r2SCAN meta-GGA run on AlP (F-43m), (111)[1-10] shear loading, all other σ_ij = 0 finished: volume strain ε_V under 21% applied shear strain = -1.7 %, volume strain ε_V under 24.5% applied shear strain = -2.4 %, volume strain ε_V under 28% applied shear strain = -3.3 %, volume strain ε_V under 31.5% applied shear strain = -4.2 %, volume strain ε_V under 35% applied shear strain = -5.4 %, volume strain ε_V under 38.5% applied shear strain = -6.8 %